Computed values

DFT-PBEsol gives Nb2Si3C5 [R3m] (at 4 GPa) a change in volume of -1.863 %.

DFT-PBE gives GeBi2S2Te2 [I-4m2] (at 4 GPa) a change in volume of -7.330 %.

DFT-PBEsol predicts that BaAl2SnO6 [P4/mmm] (at 12 GPa) has a change in volume of -5.826 %.

PBE+D3(BJ) gives HfWS2Se2 [P3m1] (at 0.5 GPa) a change in volume of -1.120 %.

DFT-PBEsol gives KLiTe2 [P63/mmc] (at 1.5 GPa) a change in volume of -6.978 %.

DFT-PBE predicts that β-trisilicon tetranitride [P63/m] (at 2 GPa) has a change in volume of -0.837 %.

DFT-PBEsol predicts that Pb2SnTiO6 [P4/mmm] (at 6 GPa) has a change in volume of -3.122 %.

DFT-PBEsol gives Co2IrPd2Si5 [P4mm] (at 9 GPa) a change in volume of -3.814 %.

DFT-PBEsol predicts that θ-tantalum(III) nitride (at 3 GPa) has a change in volume of -0.808 %.

DFT-r2SCAN gives BiO2 (dibismuth tetroxide) [P42/mnm] (at 2 GPa) a change in volume of -1.410 %.

PBE+D3(BJ) gives W2SeTe3 [P3m1] (at 3 GPa) a change in volume of -4.913 %.

DFT-PBEsol predicts that LaBiTi2O6 [P4/mmm] (at 12 GPa) has a change in volume of -5.449 %.

DFT-PBE gives Pb2HfTiO6 [P4mm] (at 10 GPa) a change in volume of -7.148 %.

DFT-PBEsol predicts that SbTe3 [R3m] (at 2 GPa) has a change in volume of -3.830 %.

DFT-PBE gives LaFeS3 [R3m] (at 3 GPa) a change in volume of -7.123 %.

DFT-PBEsol gives Ba2TiNbO6 [P4/mmm] (at 7.5 GPa) a change in volume of -3.728 %.

DFT-PBE gives CuInO2 (copper indium oxide) [P4mm] (at 6 GPa) a change in volume of -10.48 %.

DFT-PBE predicts that WC-type molybdenum monocarbide (at 12 GPa) has a change in volume of -3.183 %.

DFT-PBEsol predicts that tetragonal barium metatitanate (at 8 GPa) has a change in volume of -4.995 %.

DFT-PBEsol predicts that Mg3ZnO4 [P4/mmm] (at 2.5 GPa) has a change in volume of -1.440 %.

DFT-r2SCAN gives Ta6NbC7 [R-3m] (at 3 GPa) a change in volume of -0.878 %.

DFT-PBEsol gives ZnSnN2 (zinc tin nitride) [R3m] (at 9 GPa) a change in volume of -5.455 %.

DFT-PBE gives Ir11Ni [P-6m2] (at 2 GPa) a change in volume of -0.593 %.

DFT-r2SCAN gives ZnHgSSe [P3m1] (at 0.5 GPa) a change in volume of -0.809 %.